formula	space group	system	theory	remark	result
low quartz (silica)	-	Ge-P pair (Ge_Si–P_Si), charge 0, spin 1/2, about C1 symmetry, nucleus: O with 1 Si at 1.61 Å and 1 Ge at 1.83 Å, 1.83 Å from the atom with the most spin	DD-PBE0 on HSE06 geometries	this charge is never the stable one	isotropic ¹⁷O hyperfine coupling a -98.7 MHz; axial ¹⁷O hyperfine coupling b (A∥ = a + 2b) -31.2 MHz; net spin on the atom (in its Voronoi cell) 0.177 electrons
bare W(110)	-	surface W atom (bonded to 10 W, and to Br and Hf of the adsorbate; level with the adsorbate-free surface's top heavy atom; one of 4 alike) beside reacted HfBr4 (split into Br2Hf (on W) and 2 × Br (on W)), coverage 0.88 per nm²	RPBE ΔSCF on r2SCAN+rVV10 geometries	its lab check passed, but had no case like this; other products may be lower	core-level W 4f7/2 binding energy (from the Fermi level, calibrated to one measured line) 31.09 eV; core-level W 4f7/2 binding-energy shift (relative to the substrate's own line) -0.30 eV
gaseous InMe2(OCH2CF3)	-	name: dimethyl(2,2,2-trifluoroethoxo)indium	ωB97M-V//ωB97X-D3(BJ)	-	change in the cation's energy on relaxing from the neutral's geometry -0.82 eV
SiHF3(ads) on IrSi(011) (b < a < c setting) with outermost Si layer	-	-	r2SCAN+rVV10//rev-vdW-DF2	the same calculation in rev-vdW-DF2 missed its lab check on binding energies	harmonic free energy of adsorption at 10 Pa (200 °C) 0.77 eV; harmonic free energy of adsorption at 10 Pa (300 °C) 0.98 eV; harmonic free energy of adsorption at 10 Pa (400 °C) 1.19 eV
C2H6 on Si(111) terminated by one CH3 group per surface Si atom	-	molecular adsorbate, areal density 0.87 nm⁻²	r2SCAN+rVV10	-	shortest nonbonded distance from adsorbate H to surface H 2.45 Å; largest change in C-H bond length on adsorption 0.001 Å; largest change in C-C bond length on adsorption 0.000 Å
W/o-Hf0.5Zr0.5O2/W stack in short circuit ((001)-oriented Pca2_1 film, (110)-oriented metal)	-	8 cation planes thick, ordered alloy, bcc W strained to fit the film, abrupt single-domain model, polarization counted from cubic fluorite, with Ti in place of all the outermost cations at its top interface, polarized toward the top interface, planes counted from the interface that the polarization points away from	r2SCAN+rVV10	not checked against measurements	out-of-plane polar cation-anion offset in cation plane 2 0.30 Å; out-of-plane polar cation-anion offset in cation plane 3 0.31 Å; out-of-plane polar cation-anion offset in cation plane 4 0.31 Å; out-of-plane polar cation-anion offset in cation plane 5 0.32 Å; out-of-plane polar cation-anion offset in cation plane 6 0.33 Å; out-of-plane polar cation-anion offset in cation plane 7 0.33 Å
polar orthorhombic (Pca21) HfO2 with Ce on 12.5% of the cation sites, with the dopants filling adjacent cation planes in turn, normal to the polar phase's c axis	-	stress-free, Hf28Ce4O64 cell, uniform polarization reversal with the polar and spacer layers swapping roles	DFT-LDA	the same calculation in r2SCAN+rVV10 missed its lab check; another path to the same state is lower; real films switch at far lower fields	intrinsic coercive field from the path's steepest slope (forward) 18.2 MV/cm; intrinsic coercive field from the path's steepest slope (backward) 18.1 MV/cm
RuAl	Pm-3m	Sb on Ru's site	DFT (PBEsol)	not checked against measurements; may not be converged with the cell's size	formation energy relative to that of Sb's most stable site (extreme Ru-rich limit, where a native defect costs no energy) 2.69 eV; formation energy relative to that of Sb's most stable site (extreme Al-rich limit, where a native defect costs no energy) 0.42 eV; formation energy relative to that of Sb's most stable site (chemical potentials midway between their two extremes) 1.55 eV
bare TiN(100) surface	-	reaction [C4H9S]* + ZrCl4 → Cl* + [C4H9S]ZrCl3* at a full inhibitor layer of butanethiol (bound by BuSH → C4H9S* + ½ H2; 5.6 per nm²), less one molecule per cell,, A = 1.78 nm² per cell	rev-vdW-DF2//r2SCAN+rVV10	not checked against measurements; other bonds change too; the reference layer relaxed to a lower form	reaction energy (from the separated reactants to the separated products) 0.84 eV
gas-phase reaction Sc2Cl6 → 2 ScCl3	-	-	PBE0-D3(BJ)	not checked against measurements	dissociation enthalpy at 298 K 197.0 kJ/mol; reaction entropy at 298 K and 1 bar 172 J/(mol K)
non-crystalline In–Ga–Zn oxide with [In]:[Ga]:[Zn] = 4:1:1	-	Ga atom (bonded to 6 O at 1.94 to 2.15 Å), melt-quench model no. 4, without defects	r2SCAN with semicore states	such values missed their lab check; a learned potential made the glass	quadrupole coupling C_Q of ⁷¹Ga 14.5 MHz
beta-Si3N4	P63/m	C on N's site, 2c (on the threefold axis) N site, charge -1, no free-carrier scattering, 1e20 defects/cm³, averaged over directions	HSE06 (partly with r2SCAN force constants) + T-matrix and Boltzmann transport	the same calculation in r2SCAN missed its lab check on dopants that give free carriers; the defect's scattering is probably a little low; the change in the bonds probably reaches beyond the atoms calculated; this method makes the pure crystal's conductivity far too high; a defect's relative effect may be much too large	reduction of the lattice thermal conductivity at 300 K 12 %
Ir	Fm-3m	interstitial S	DFT (PBEsol)	not checked against measurements	formation energy relative to that of S's most stable site 2.58 eV
dissociative electron ionisation of an isolated MgCl(NH2) molecule giving neutral Mg(NH2), Cl⁺ and 2 outgoing electrons	-	-	r2SCAN-D4//ωB97X-D3(BJ)	not checked against measurements	thermochemical threshold energy at 0 K 17.81 eV
(O2)_i in a-In2O3	-	site: beside a void, form at q = 0: triplet O2, metal bonds: none on either O	DD-PBE0	a learned potential made the glass; not checked against measurements, and a related check on crystals missed; one site in one model	transition level below conduction band (0/-2) 0.31 eV; transition level below conduction band (0/-1) 0.62 eV; transition level below conduction band (-1/-2) 0.00 eV
wurtzite GaN with Sr on 12.5% of the cation sites and Hf on 12.5% of the cation sites	-	stress-free, one quasi-random Ga36Sr6Hf6N48 cell, single domain	r2SCAN meta-GGA	not checked against measurements	elastic constant C11 249 GPa; elastic constant C12 119 GPa; elastic constant C13 101 GPa; elastic constant C33 255 GPa; elastic constant C44 67 GPa
normal O site near the interface of an amorphous HfO2 film on amorphous InGa3Zn2O8	-	4.0 Å into the amorphous InGa3Zn2O8 from interface 2, total charge +1, reaction: O-H → H on another O, sought towards the channel's middle	HSE06 hybrid DFT	one path at one site in one model; not checked against measurements	forward barrier 1.16 eV
Hf_Mo defect 3.1 Å beneath the Si-terminated surface of tetragonal MoSi2(112)	-	-	BEEF-vdW on rescaled rev-vdW-DF2 geometries	the same calculation in rev-vdW-DF2 missed its lab check on pure metals	substitution energy (Hf taken from solid Hf, Mo returned to solid Mo) 0.83 eV; segregation energy (from the like site 5.0 Å deep, negative if this site is favored) -0.39 eV
clean Ru(0001)	-	reaction Hf(NMe2)4 → Hf(NMe2)3* + NMe2* (Hf(NMe2)4 = tetrakis(dimethylamido)hafnium) at a full inhibitor layer of CF3COOH (bound by CF3COOH → C2O2F3* + ½ H2; 6.3 per nm²), A = 1.57 nm² per cell	r2SCAN+rVV10	not checked against measurements; from a constrained structure, not a true saddle; the inhibitors move aside, over an unknown barrier	transition-state energy (relative to the separated reactants) 4.94 eV; shift of the transition-state energy by the inhibitor (inhibited less uninhibited surface, each at its best site) 8.13 eV
VSi2	P6222	Si vacancy	DFT (PBEsol)	the same calculation in r2SCAN missed its lab check on diffusion in compounds	effective formation energy (stoichiometric crystal at 300 °C) 2.21 eV
YCoGe2	Cmcm, no. 63	geometry optimized at the r²SCAN level, axis convention c < a < b	r2SCAN + Boltzmann transport with a constant mean free path	not checked against measurements	transverse orbital magnetoresistance Δρ/ρ (averaged over three axes, with field times mean free path at 100 T nm) 1.5 %; transverse orbital magnetoresistance Δρ/ρ (averaged over three axes, with field times mean free path at 1000 T nm) 38 %; longitudinal orbital magnetoresistance Δρ/ρ (averaged over three axes, with field times mean free path at 100 T nm) 0.70 %; longitudinal orbital magnetoresistance Δρ/ρ (averaged over three axes, with field times mean free path at 1000 T nm) 18 %
Y-doped, O-deficient tetragonal Hf0.5Zr0.5O2 (P42/nmc) with Y on 6.25% of cation sites and compensating vacancies on 1.56% of O sites	-	zero stress, one Hf15Zr15Y2O63 special quasirandom structure (SQS)	DFT (PBEsol)	the same calculation in r2SCAN+rVV10 missed its lab check	mean static permittivity (at fixed strain) 49.0; lowest principal static permittivity (at fixed strain) 22.2; middle principal static permittivity (at fixed strain) 56.7; highest principal static permittivity (at fixed strain) 68.2
a-SiOₓ (x = 1.75, Si40O70 model)	-	one Ar atom, one amorphous cell, at its Si8O7 ring bottleneck, nearest atom 2.54 Å from the center in the gas-free matrix, minimum penetrant–matrix distance Ar–O 2.77 Å	transition-state theory on r2SCAN+rVV10	not checked against measurements; the glass is a bond-switching model; may hold only below about 10^5 Pa; uncertain by an order of magnitude or more; a real film may be far more permeable	log10 of the permeability in mol/(m s Pa) (that cell's, dilute gas, 25 °C) -22.1
transition state of the gas-phase protolysis Rh(CH2CHCHCH2)Cp + HCOOH → Rh(CH2CHCHCH2)(HCOO) + CpH	-	singlet reaction channel	ωB97X-D3(BJ)	-	magnitude of the imaginary frequency 1486 cm-1; total Hirshfeld charge on the first reactant's atoms 0.14 e